DFT results

According to DFT-r2SCAN, (V_O + S) near the interface of β-Ga2O3(-201) with overlying amorphous Al2O3 (1.1 Å deep in a-Al2O3, measured from interface 1) (remark: one site in one model; includes a wider rearrangement of the stack; the same calculation in HSE06 missed its lab check) has an ε(+2/0) − E_VBM(β-Ga2O3) of 1.15 eV.
At the HISS level, an O vacancy with added 2 H near the interface of amorphous SiO2 on β-Ga2O3(-201) (1.0 Å into the β-Ga2O3 from interface 1) (remark: one site in one model; a metastable level in HSE06; the passivant doesn't stay bonded at the defect; includes a wider rearrangement of the stack; its depth differs with its charge; the same calculation in HSE06 missed its lab check) shows an ε(+3/+2) − E_VBM(β-Ga2O3) of 1.69 eV.